We ran r²SCAN with HSE06 band edges on a rhenium dopant on a zinc site (Re_{Zn}) in GaInO4Zn in R3m, rhombohedral (remark: spin-orbit coupling matters here, and is left out; less sure for a partly filled d or f shell; an unsure finite-size correction; the host's gap may be too narrow) and found that its transition level (4+/3+) above Ev is 0.91 eV, its transition level (4+/3+) below Ec is 2.11 eV, its triple donor level (3+/2+) above Ev is 2.45 eV and its triple donor level (3+/2+) below Ec is 0.58 eV.

We ran r²SCAN with HSE06 band edges on arsenic in an interstitial position (As_{i}) in rutile O2Sn (remark: a lower state may be missing; an unsure finite-size correction; the host's gap may be too narrow; the guest may have taken a host atom's site) and found that its transition level (5+/3+) above Ev is 1.27 eV and its transition level (5+/3+) below Ec is 1.58 eV.

We ran HSE06 on a tungsten dopant on a lithium site (W_{Li}) in ferroelectric LiO3Ta in R3c, rhombohedral (remark: spin-orbit coupling matters here, and is left out; less sure for a partly filled d or f shell; the host's gap is unsure) and found that its transition level (1+/1−) above Ev is 4.52 eV and its transition level (1+/1−) below Ec is 0.97 eV.

We ran HISS on Ti on Hf's site in monoclinic HfO2 in P21/c (net spin 1 μB at charge +1 and 0 μB at charge 0) (remark: the host itself traps this carrier about as well; this method missed its lab check) and found that its donor level (1+/0) above Ev is 0.84 eV and its donor level (1+/0) below Ec is 5.74 eV.

We ran r²SCAN+rVV10 with HSE06 band edges on aluminum in an interstitial position (Al_{i}) in rhombohedral Bi2Te3 in R-3m, rhombohedral (remark: a lower state may be missing; spin-orbit coupling matters here, and is left out; this method missed its lab check) and found that its transition level (3+/1+) above Ev is 0.56 eV and its transition level (3+/1+) below Ec is 0.28 eV.

When Fe on C's site in 3C-SiC in F-43m is calculated with G0W0 from r²SCAN + r²SCAN relaxation energies (remark: less sure for a partly filled d or f shell; not converged with the cell's size; not checked against measurements), the donor level (1+/0) above Ev is 1.84 eV.

When substitutional O at the B site with an adjacent H adatom in a freestanding h-BN monolayer is calculated with dielectric-dependent range-separated hybrid r²SCAN (remark: the same atoms are lower as another defect; such values missed their lab check), the donor level (1+/0) above Ev is 0.82 eV, the charge-state transition energy E(+1/0) on the absolute vacuum scale is -7.03 eV, the acceptor level (0/1−) above Ev is 5.22 eV and the charge-state transition energy E(0/-1) on the absolute vacuum scale is -2.63 eV.

We ran dielectric-dependent range-separated hybrid r²SCAN on V_S–C_S vacancy–substitution complex, coplanar, in isolated monolayer 2H-WS2 (remark: such values missed their lab check) and found that its donor level (1+/0) above Ev is 0.12 eV, its donor level (1+/0) below Ec is 2.81 eV, its charge-state transition energy E(+1/0) on the absolute vacuum scale is -6.32 eV, its acceptor level (0/1−) above Ev is 1.56 eV, its acceptor level (0/1−) below Ec is 1.37 eV and its charge-state transition energy E(0/-1) on the absolute vacuum scale is -4.88 eV.

When a hydrogen dopant on a selenium site (H_{Se}) in orthorhombic Sb2Se3 in Pnma, orthorhombic (on the 4c site with 3 Sb neighbours at a mean 2.87 Å) is calculated with r²SCAN+rVV10 with HSE06 band edges (remark: this method missed its lab check), the transition level (1+/1−) above Ev is 0.98 eV and the transition level (1+/1−) below Ec is 0.43 eV.

We ran r²SCAN+rVV10 on isolated Au adatom on an unsupported 1T-PtSe2 monolayer (remark: such values missed their lab check) and found that its donor level (1+/0) above Ev is 0.40 eV, its donor level (1+/0) below Ec is 1.17 eV and its charge-state transition energy E(+1/0) on the absolute vacuum scale is -5.55 eV.

We ran dielectric-dependent range-separated hybrid r²SCAN on intralayer interstitial Ti in free-standing monolayer WSe2 (2H phase) (remark: the same atoms are lower as another defect; such values missed their lab check) and found that its double acceptor level (1−/2−) above Ev is 2.78 eV, its double acceptor level (1−/2−) below Ec is -0.20 eV and its charge-state transition energy E(-1/-2) on the absolute vacuum scale is -2.99 eV.

We ran r2SCAN on a pair made of a phosphorus vacancy defect and hydrogen in an interstitial position (Vac_{P}–H_{i}) in zinc-blende GaP (in its lowest form at each charge) (remark: not checked against measurements) and found that its transition level (2+/0) above Ev is 0.54 eV, its d(ET − EV)/dp, +2/0 level is -69 meV/GPa and its pressure derivative of the (+2/0) level depth below the conduction-band minimum is 50 meV/GPa.

We ran DD-RSH-CAM on a carbon dopant on a sulfur site (C_{S}) in ordered GeSe0.75S0.25 in P-1, triclinic (an ordered alloy) (remark: may be too deep) and found that its double acceptor level (1−/2−) above Ev is 0.44 eV and its double acceptor level (1−/2−) below Ec is 0.98 eV.

We ran HSE06 on boron in an interstitial position (B_{i}) in α-quartz GeO2 in P3121, trigonal (remark: a lower state may be missing; not converged with the cell's size; the host's gap may be too narrow; this method missed its lab check) and found that its transition level (3+/1+) above Ev is 2.20 eV, its transition level (3+/1+) below Ec is 3.64 eV, its transition level (1+/1−) above Ev is 5.12 eV and its transition level (1+/1−) below Ec is 0.72 eV.

We ran r²SCAN with HSE06 band edges on a copper dopant on a tantalum site (Cu_{Ta}) in B-O5Ta2 (remark: less sure for a partly filled d or f shell; the host's gap is unsure; this method missed its lab check) and found that its transition level (3−/4−) above Ev is 3.97 eV and its transition level (3−/4−) below Ec is 0.77 eV.

When a platinum dopant on a titanium site (Pt_{Ti}) in rutile O2Ti is calculated with HSE06 (remark: spin-orbit coupling matters here, and is left out; less sure for a partly filled d or f shell; a charge may not be stable; the host's gap is unsure), the acceptor level (0/1−) above Ev is 2.93 eV, the acceptor level (0/1−) below Ec is 0.48 eV, the double acceptor level (1−/2−) above Ev is 3.15 eV and the double acceptor level (1−/2−) below Ec is 0.26 eV.

Measurements on Si (Fd-3m) find a defect level above the valence band of 0.18 eV (single crystal, for Nb, double donor, interstitial, DLTS). We ran HSE06 on niobium in an interstitial position (Nb_{i}) in diamond cubic Si in Fd-3m, cubic (net spin 3 μB at charge +2 and 2 μB at charge +1) and found that its double donor level (2+/1+) above Ev is 0.22 eV and its double donor level (2+/1+) below Ec is 0.92 eV.

When tantalum in an interstitial position (Ta_{i}) in zinc-blende AlAs is calculated with DD-RSH-CAM (remark: a lower state may be missing; spin-orbit coupling matters here, and is left out; less sure for a partly filled d or f shell; a charge may not be stable; this method missed its lab check), the acceptor level (0/1−) above Ev is 2.14 eV and the acceptor level (0/1−) below Ec is 0.09 eV.

We ran dielectric-dependent range-separated hybrid r²SCAN on isolated N adatom on an unsupported 1T-SnS2 monolayer (remark: the same atoms are lower as another defect; such values missed their lab check) and found that its donor level (1+/0) above Ev is 1.40 eV, its donor level (1+/0) below Ec is 2.18 eV, its charge-state transition energy E(+1/0) on the absolute vacuum scale is -6.62 eV, its acceptor level (0/1−) above Ev is 2.61 eV, its acceptor level (0/1−) below Ec is 0.97 eV and its charge-state transition energy E(0/-1) on the absolute vacuum scale is -5.41 eV.

We ran HSE06 on Se vacancy filled by OH in a freestanding 2H-MoSe2 monolayer (remark: such values missed their lab check) and found that its donor level (1+/0) above Ev is 1.25 eV, its donor level (1+/0) below Ec is 0.73 eV and its charge-state transition energy E(+1/0) on the absolute vacuum scale is -4.47 eV.

When Mo on Hf's site in free-standing monolayer 1T-HfSe2 is calculated with r²SCAN+rVV10 with spin–orbit coupling (remark: depends on the cell's size; such values missed their lab check), the transition level (2+/0) above Ev is -0.69 eV, the transition level (2+/0) below Ec is 1.47 eV and the charge-state transition energy E(+2/0) on the absolute vacuum scale is -6.40 eV.

When Sn_S in free-standing puckered monolayer SnS is calculated with rev-vdW-DF2 (remark: an unsure charge correction; such values missed their lab check), the double acceptor level (1−/2−) above Ev is 1.49 eV, the double acceptor level (1−/2−) below Ec is 0.01 eV and the charge-state transition energy E(-1/-2) on the absolute vacuum scale is -3.30 eV.

We ran HSE06 on Se_Sn in free-standing puckered monolayer SnSe (remark: depends on the cell's size; the same atoms are lower as another defect; one charge is never the lowest in HSE06 (negative U); such values missed their lab check) and found that its acceptor level (0/1−) above Ev is 0.62 eV, its acceptor level (0/1−) below Ec is 0.98 eV and its charge-state transition energy E(0/-1) on the absolute vacuum scale is -4.15 eV.

When a pair made of a copper dopant on a zinc site and lithium in an interstitial position (Cu_{Zn}–Li_{i}) in zincite (OZn) (in its lowest form at each charge) is calculated with HSE06 (remark: not checked against measurements), the donor level (1+/0) above Ev is 1.65 eV, the d(ET − EV)/dp, +1/0 level is 18 meV/GPa and the pressure derivative of the (+1/0) level depth below the conduction-band minimum is -1 meV/GPa.